Computed values

Task: estimate the BEEF-vdW result for a neutral Zn monovacancy in cubic ZrMoZn₄ [#216] (24 atoms per supercell).
Answer: electronic DOS in a window of about ±0.4 eV centered on the Fermi energy 0.745 states/eV per atom

Q: What does LDA give for Co2MgSi [Immm]?
A: The electronic DOS in a window of about ±0.4 eV centered on the Fermi energy is 0.529 states/eV per atom.